DFT results

Hf2AuAl3 [Fmmm] by r²SCAN => electrons per atom (filled shells, Hf 5d) 3.2, band centre from the Fermi level (filled shells, Hf 5d) -2.47 eV, electrons per atom (filled shells, Au 5d) 9.5, band centre from the Fermi level (filled shells, Au 5d) -5.87 eV, electrons per atom (filled shells, Al 3p) 2.3, band centre from the Fermi level (filled shells, Al 3p) -3.66 eV
Cs3K2CuP2 [R-3m] by r²SCAN+rVV10 => electron effective mass 0.52 electron masses
Mg8Au2In [Imm2] by r²SCAN => reflectance (450 nm) 76 %, reflectance (550 nm) 79 %, reflectance (633 nm) 80 %, reflectance (650 nm) 79 %
K2PaUTe4 [P2/m] by r²SCAN+rVV10 => volume 35.8 Å³ per atom
Ba4Ca3 [I4/mmm] by r²SCAN => nearest neighbours (Ba–Ca) 4.14 Å
BaMg2Ti2O7 [Imm2] by r²SCAN => energy above hull 28 meV/atom, cohesive energy 6.13 eV/atom, density 4.75 g/cm³
YBiO3 [R-3] by r²SCAN => hole mass (in the ab plane) 2.1 m_e, hole mass (along c) 7.3 m_e
Eu2AgSi3 [Fddd] by r²SCAN => formation energy -0.59 eV per atom
Cs2LiIrBr6 [P-3m1] by r²SCAN+rVV10 => field gradient Vzz (Cs) 4.58 ×10²¹ V/m², field gradient's asymmetry (Cs) 0.00, quadrupole coupling size (Cs) 0.380 MHz, highest NQR line (Cs) 0.081 MHz, field gradient Vzz (Li) 0.014 ×10²¹ V/m², field gradient's asymmetry (Li) 0.00
Ti5Ga3S [P6_3/mcm] by r²SCAN => states at the Fermi level per eV per atom of its element (Ti 3d) 0.89, states at the Fermi level per eV per atom of its element (Ga 4s) 0.005, states at the Fermi level per eV per atom of its element (Ga 4p) 0.14, states at the Fermi level per eV per atom of its element (S 3p) 0.077
MgZnSn2As4 [I-4], 119Sn Mössbauer spectrum by r²SCAN+rVV10 => mean isomer shift against CaSnO3 or SnO2 1.77 mm/s
AlOCl [Pca2_1] by r²SCAN+rVV10 => electron mass within layers 0.46 m_e, electron density of states mass 0.50 m_e, effective density of conduction states at 300 K 8.8e+18 per cm³, distance to the next conduction band 2.65 eV, hole mass 2.4 m_e, hole mass within layers 1.8 m_e